Task: estimate the DFT (PBEsol) result for a neutral Ni vacancy (next to 2 Co, 2 Fe, 2 Mn and 6 Ni) in MnFeCoNi5 (P4/mmm) (32-atom cell).
Answer: average DOS within approximately ±0.4 eV of the Fermi level 0.962 states/eV per atom, spin polarization near EF -17.45 %, total spin magnetic moment of the cell 40.92 μB and largest local spin magnetic moment μ_spin 3.126 μB

Q: What does DFT (r2SCAN) give for the B_C defect (site 1 of 4) in Nb2CN (Pm, no. 6) (dopant: B, 25%)?
A: The average DOS within approximately ±0.4 eV of the Fermi level is 0.326 states/eV per atom.

Q: What does DFT (PBEsol) give for the Ta_Ti defect in Ti4AlSi3 (I4/mmm, no. 139) (dopant: Ta, 25%)?
A: The average DOS within approximately ±0.4 eV of the Fermi level is 0.570 states/eV per atom.

Q: What does DFT (LDA) give for SnPtSe4 (P-3m1, no. 164)?
A: The average DOS within approximately ±0.4 eV of the Fermi level is 0.245 states/eV per atom.

Q: What does DFT (PBEsol) give for LaEuV2O8 (I-4m2, no. 119)?
A: The average DOS within approximately ±0.4 eV of the Fermi level is 0.701 states/eV per atom, the spin polarization near EF is 95.14 % and the largest local spin magnetic moment μ_spin is 5.987 μB.

Task: estimate the DFT (PBEsol) result for HfZr5N6 (P-6m2, no. 187).
Answer: average DOS within approximately ±0.4 eV of the Fermi level 0.267 states/eV per atom

Task: estimate the PBE+D3(BJ) result for PdTa2S4Te2 (Cm, no. 8).
Answer: average DOS within approximately ±0.4 eV of the Fermi level 0.259 states/eV per atom

Q: What does DFT (PBE) give for the Ni_Ru defect in Ru2Pt (Immm, no. 71) (on 1 of 18 sublattice sites)?
A: The average DOS within approximately ±0.4 eV of the Fermi level is 1.006 states/eV per atom.

Task: estimate the DFT (r2SCAN) result for the S_P defect in Pd3P (Pnma, no. 62) (on 1 of 8 sublattice sites).
Answer: average DOS within approximately ±0.4 eV of the Fermi level 0.367 states/eV per atom

Q: What does DFT (PBEsol) give for Eu3Zn6AsP5 (P31m, no. 157) (remark: doubtful)?
A: The average DOS within approximately ±0.4 eV of the Fermi level is 0.540 states/eV per atom and the spin polarization near EF is 75.19 %.

Q: What does DFT (r2SCAN) give for the Bi_Se defect (site 3 of 6) in Pt4SSe6Te (P3m1, no. 156) (on 1 of 24 sublattice sites)?
A: The average DOS within approximately ±0.4 eV of the Fermi level is 0.252 states/eV per atom.

Q: What does DFT (PBEsol) give for the Ba_Ce defect in CeLaRu4 (F-43m, no. 216) (on 1 of 4 sublattice sites)?
A: The average DOS within approximately ±0.4 eV of the Fermi level is 1.420 states/eV per atom.

Q: What does DFT (PBEsol) give for the Pt_Co defect in CoSi2 (R-3m, no. 166) (biaxial ε∥ = -1% on (111), doping level 1/8)?
A: The average DOS within approximately ±0.4 eV of the Fermi level is 0.312 states/eV per atom.

Task: estimate the DFT (r2SCAN) result for the Nb_Ta defect in TaVWN3 (P-6, no. 174) (dopant: Nb, 25%).
Answer: average DOS within approximately ±0.4 eV of the Fermi level 0.526 states/eV per atom

Task: estimate the rev-vdW-DF2 result for the C_N defect (site 2 of 2) in MoN (P31c, no. 159) (on 1 of 16 sublattice sites).
Answer: average DOS within approximately ±0.4 eV of the Fermi level 0.427 states/eV per atom

Task: estimate the LAK result for a neutral P-on-N antisite (next to 1 Al) in InAl2N2P (P3m1) (24-atom cell).
Answer: average DOS within approximately ±0.4 eV of the Fermi level 0.040 states/eV per atom

Task: estimate the vdW-DF-C09 result for Hf5Zr2N7 (R-3m).
Answer: average DOS within approximately ±0.4 eV of the Fermi level 0.295 states/eV per atom

Task: estimate the DFT (PBE) result for a neutral Si vacancy (site 1 of 5) in W4GeSi7 (Amm2) (24-atom cell).
Answer: average DOS within approximately ±0.4 eV of the Fermi level 0.335 states/eV per atom

Task: estimate the DFT (PBE) result for PtPdSi2 (P4mm, no. 99).
Answer: average DOS within approximately ±0.4 eV of the Fermi level 0.225 states/eV per atom

Q: What does DFT (r2SCAN) give for TaWO4 (Cmmm, no. 65)?
A: The average DOS within approximately ±0.4 eV of the Fermi level is 0.406 states/eV per atom.

Q: What does WC give for an isolated sheet of Nb2CS2?
A: The average DOS within approximately ±0.4 eV of the Fermi level is 0.298 states/eV per atom.

Task: estimate the DFT (PBEsol) result for the neutral Ru_Cu defect (next to 8 Al, 3 Cu and 3 Ru) in RuCuAl2 (Cmmm, no. 65) (periodic cell with 32 atoms).
Answer: average DOS within approximately ±0.4 eV of the Fermi level 0.303 states/eV per atom

Task: estimate the DFT (PBE) result for the Nb_Zr defect in HfZrSe3Te (Pm, no. 6) (on 1 of 4 sublattice sites) (remark: doubtful).
Answer: average DOS within approximately ±0.4 eV of the Fermi level 0.276 states/eV per atom

Task: estimate the DFT (PBE) result for the neutral V_Ni defect (site 2 of 2) in MgNi4S8 (R-3m, no. 166) (periodic cell with 26 atoms).
Answer: average DOS within approximately ±0.4 eV of the Fermi level 0.544 states/eV per atom

Task: estimate the DFT (PBE) result for the Cl_S defect (next to 3 Re) in MoRe3S4Te4 (R3m, no. 160) (on 1 of 8 sublattice sites).
Answer: average DOS within approximately ±0.4 eV of the Fermi level 0.209 states/eV per atom

Q: What does DFT (PBEsol) give for PbSiGe2 (P-4m2)?
A: The average DOS within approximately ±0.4 eV of the Fermi level is 0.138 states/eV per atom, the highest Γ-point phonon frequency of the simulation cell is 349.3 1/cm and the mixing enthalpy with respect to F-43m SiGe and F-43m PbGe is 73.10 meV per atom.

Task: estimate the DFT (PBEsol) result for a neutral Au vacancy in AuCd (R-3m) (32-atom cell).
Answer: average DOS within approximately ±0.4 eV of the Fermi level 0.295 states/eV per atom

Task: estimate the DFT (r2SCAN) result for the neutral V_N defect in Cu2NF (P-4m2, no. 115) (periodic cell with 32 atoms).
Answer: average DOS within approximately ±0.4 eV of the Fermi level 0.342 states/eV per atom

Q: What does DFT (PBEsol) give for Mg substituting for Au in Au (Im-3m) (1 in 32)?
A: The average DOS within approximately ±0.4 eV of the Fermi level is 0.281 states/eV per atom.

Task: estimate the DFT (r2SCAN) result for Nb substituting for Zr in ZrN (P63/mmc) (1 in 18).
Answer: average DOS within approximately ±0.4 eV of the Fermi level 0.270 states/eV per atom

Q: What does DFT (PBEsol) give for the Pb_Ga defect in A15 Nb3Ga (on 1 of 8 sublattice sites)?
A: The average DOS within approximately ±0.4 eV of the Fermi level is 1.248 states/eV per atom.

Task: estimate the GFN1-xTB (tight binding) result for Si4Ge3C (P-43m, no. 215).
Answer: average DOS within approximately ±0.4 eV of the Fermi level 0.168 states/eV per atom, highest Γ-point phonon frequency of the simulation cell 428.7 1/cm and mixing enthalpy with respect to F-43m SiGe and F-43m SiC 138.2 meV per atom